r²SCAN on r²SCAN+rVV10 geometries run on OH-terminated m-HfO2(-111) (terminal OH: 2.3 nm⁻², bridging OH: 2.3 nm⁻²), intact adsorbed HfCp(NMe2)3, adsorbate coverage of 0.76 per nm² finished: shift of the vacuum level by the adsorbate (relative to the adsorbate-free surface) = -1.01 eV
r²SCAN on PBEsol geometries run on VSi2 (P6_222), Si lattice sites left vacant at random, concentration 18% on the silicon sublattice, 12.2 per 100 sites overall (remark: the lattice partly rebuilt itself on relaxing; a cell changed shape, which a film might not allow) finished: density of states at the Fermi level = 0.55 states/(eV atom)
rev-vdW-DF2 run on 5-layer MoS2 with AbA CaC AbA CaC AbA stacking, site letters run upward through the stack, cations lowercase and anions uppercase (remark: not checked against measurements) finished: lattice constant (fixed at the lone layer's) = 3.163 Å, interlayer binding energy (per interface) = 22.65 meV/Å², electrostatic potential step (vacuum above minus below) = 0.0 mV, out-of-plane 2D polarization (positive upward) = 0.000 pC/m
DFT-r2SCAN run on amorphous InGaZnO_x (In/Ga/Zn molar ratio 3/2/1), Ga atom (bonded to 4 O; 2.65 Å from the defect) at interstitial H (charge +1; as a hydroxyl; nearest metals In at 2.4 Å, In at 2.6 Å, Ga at 2.6 Å, Ga at 2.6 Å and Zn at 2.7 Å) (remark: not checked against measurements; a learned potential made the glass; without the cell's charged background, about 0.2 eV higher per unit of positive charge; with the core hole its sign may differ) finished: initial-state Ga 1s binding-energy shift (relative to its element's mean in the defect-free film) = -0.10 eV, initial-state Ga 1s binding-energy shift (relative to the same atom without the defect) = 0.07 eV